[r²SCAN on r²SCAN+rVV10 geometries] bare Pt(111) slab, intact adsorbed OH, adsorbed at an areal density of 0.94/nm²: work function Φ of the adsorbate/substrate system = 5.55 eV